At the r2SCAN level, the Sm-Zn compound SmZn3 in Pnma, No. 62 shows a states at the Fermi level per eV per atom of its element (Sm 5d) of 1.08 and a states at the Fermi level per eV per atom of its element (Zn 3d) of 0.010. According to r2SCAN+rVV10, TlOH in P21, No. 4 has a mean Bader charge (Tl) of 0.66 e, a mean Bader charge (O) of -1.19 e and a mean Bader charge (H) of 0.53 e.